First-principles data

Calculations on HI on an a-HfO2 surface with an OH density of 6.7 nm⁻² (coverage 0.84 per nm², intact) with rev-vdW-DF2//r²SCAN+rVV10 (remark: not checked against measurements; one small patch, and a learned potential made the glass; at best metastable, as a reacted form is lower in r2SCAN+rVV10) yield an adsorption energy (negative if bound) of -0.45 eV.
With RPA+rSE@PBEsol//r²SCAN+rVV10, we obtain for HBr on an a-Al2O3 surface with an OH density of 7.2 nm⁻² (coverage 0.90 per nm², intact) (remark: not checked against measurements; one small patch, and a learned potential made the glass; the surface is metastable, as it has a lower form; at best metastable, as a reacted form is lower in r2SCAN+rVV10) an adsorption energy (negative if bound) of -0.43 eV.
Calculations on W(CO)6 on an a-SiO2 surface with an OH density of 4.1 nm⁻² (coverage 0.69 per nm², intact) with ωB97M-V//r²SCAN+rVV10 (remark: the same calculation in r2SCAN+rVV10 missed its lab check; one small patch, and a learned potential made the glass; the surface is metastable, as it has a lower form) yield an adsorption energy (negative if bound) of -0.79 eV.
With rev-vdW-DF2//r²SCAN+rVV10, we obtain for EtOH adsorbed on Si(100)-(2×1), with one NH2 and one H on each dimer, and every NH2 on the same side of the row (coverage 0.85 per nm², intact) (remark: not checked against measurements) an adsorption energy (negative if bound) of -0.62 eV.
With RPBE//rev-vdW-DF2, we obtain for the CH2CCHC(CH2)OH adsorbate on Mo(111) (remark: the same calculation in rev-vdW-DF2 missed its lab check) an adsorption energy (negative if bound) of -2.21 eV and a formation energy (against CH4(g), H2O(g) and H2(g)) of 6.10 eV.
With HSE06-D3//r²SCAN+rVV10, we obtain for EtSH adsorbed on bare monoclinic ZrO2(-111) (coverage 0.75 per nm², intact) (remark: not checked against measurements) an adsorption energy (negative if bound) of -1.20 eV.
Calculations on RuO2 on Ru(0001) with 7.9 preadsorbed CO per nm² (1.02 nm² cell) with rev-vdW-DF2 (remark: this method missed its lab check on clean surfaces) yield an adsorption energy (negative if bound) of -4.55 eV and a change in adsorption energy from the clean surface (positive if weaker) of 0.48 eV.